Calculated properties

Crystal & Space group & System & Functional & Remark & Result \\
\hline
CuO₅RuSr & C2/c, No. 15 & neutral antisite Ru on the Cu sublattice (Ru(Cu)), vs. pure elements, 32 atoms/cell & PET-OMat-S (machine-learned potential) & - & E_f -1.24 eV \\
tetragonal OSn & - & substitutional Ti impurity at the Sn site (Ti(Sn)), substitution level 1/16 & PBEsol+DMFT & - & largest screened d-shell local moment in the paramagnetic phase 0.516 μ_B; max. d-shell μ_inst 1.281 μ_B \\
GaIr₂Ti & P4/mmm, No. 123 & substitutional Sn impurity at the Ga site (Sn(Ga)), substitution level 1/8 & r2SCAN+SOC & - & density of states N(E) averaged over approximately EF ± 0.4 eV 0.522 states/eV per atom \\
Fe₂LaSi & R3m, No. 160 & neutral antisite Si on the Fe sublattice (Si(Fe)) (site 1 of 2), 32-site supercell & DFT-PBEsol & doubtful & total spin magnetic moment of the cell 12.63 μ_B \\
In₈IrLa₂ & P4/mmm, No. 123 & neutral In interstitial (Inᵢ), 33-site supercell & DFT-r2SCAN & - & maximum atomic displacement in the host lattice 0.883 angstrom \\
La2AgCu3Al4 & P-4m2 & - & DFT-PBEsol & - & density of states N(E) averaged over approximately EF ± 0.4 eV 0.649 states/eV per atom \\
Ca₄IrPt & C2/c, No. 15 & - & DFT-PBEsol & - & formation energy -0.48 eV/atom \\
Se₃TeW₂ & - & substitutional S impurity at the Se site (S(Se)) (site 1 of 3) in a sheet, 8.33% S doping & HSE03 & - & computed largest gap near EF 0.237 eV; computed E_gap (HOMO-LUMO) 0.237 eV \\
Cr₂Ta & Fd3̄m, No. 227 & - & MS-B86bl & - & density of states N(E) averaged over approximately EF ± 0.4 eV 0.973 states/eV per atom \\
BaO₃Sn₂ & Pca2₁, No. 29 & neutral O vacancy defect (Vac(O)) (site 2 of 3), vs. pure elements, 24 atoms/cell & DFT (LDA) & doubtful: it includes the strain energy of another functional's geometry & E_f 4.21 eV \\
In₅ScTi₄ & P4/mmm, No. 123 & - & DFT-PBEsol & - & bulk modulus B 102 GPa \\
Ca₂O₃S₃Ti₂ & Fmm2, No. 42 & - & DFT-HSE06 & - & crystallographic density Dx 3.322 g/cm3; avg. NN distance rNN 2.106 angstrom; a-axis lattice constant 8.090 angstrom; b-axis length 9.939 angstrom; lattice parameter c 7.957 angstrom; average nearest-neighbor distance around O (CN = 2) 2.011 angstrom \\